{"formula": "Ti3CuAl2", "sg": "P2/m", "case": "(001) surface, 13.7 Å film", "xc": "vdW-DF3-opt2", "calculated band gap [eV]": 0.00}
{"formula": "NaH4O2I", "sg": "P-1", "case": "Te on the I site, 1 in 6", "xc": "r2SCAN", "substitution energy [eV]": 2.44}